Simulation summary

compound  symmetry  theory  remark  result
LaGd₇Nb₈O₃₂  C2  HSE06 hybrid DFT  -  computed band gap with SOC 5.25 eV
HoAu3(NO2)4(NO3)16  P-1  HSE06+D3  4f levels left out  computed band gap with SOC 3.48 eV
Ag₇Cd₁₆InGa₈S₃₂  Cm  r2SCANh  -  computed band gap with SOC 1.40 eV; volumetric mass density 4.67 g/cm3; signed distance to the hull of all other phases (positive above) 22 meV/atom
Cd₁₂Zn₃SiSe₁₆  I-43m  HSE06 hybrid DFT  -  computed band gap with SOC 1.00 eV
Bi₃ScTa₁₂O₃₆  Cm  r2SCANh  -  computed band gap with SOC 4.08 eV; volumetric mass density 8.68 g/cm3; signed distance to the hull of all other phases (positive above) 31 meV/atom
K₁₆YBi₇Cl₄₀  Cm  HSEsol  -  computed band gap with SOC 3.63 eV; volumetric mass density 3.47 g/cm3; signed distance to the hull of all other phases (positive above) 0 meV/atom
BaSr₃Sn₄O₁₂  Pm  HSE06 hybrid DFT  -  computed band gap with SOC 3.36 eV; volumetric mass density 6.60 g/cm3; signed distance to the hull of all other phases (positive above) 10 meV/atom
Hf₂₄SnGe₇O₆₄  P-42m  HSE06 hybrid DFT  -  computed band gap with SOC 6.15 eV
BiIn31Se32S16  Cm  HSEsol  -  computed band gap with SOC 2.06 eV; volumetric mass density 4.30 g/cm3; signed distance to the hull of all other phases (positive above) 65 meV/atom
Ga17O16(AsPO6)(AsO4)5  P1  r2SCANh  -  computed band gap with SOC 2.45 eV; volumetric mass density 5.11 g/cm3; signed distance to the hull of all other phases (positive above) 95 meV/atom
TlAg₇Cd₁₆Ga₈S₃₂  Cm  r2SCANh  -  computed band gap with SOC 1.81 eV; volumetric mass density 4.75 g/cm3; signed distance to the hull of all other phases (positive above) 14 meV/atom
Sr₅SnNb₃₆O₉₆  C2  HSE06 hybrid DFT  -  computed band gap with SOC 2.74 eV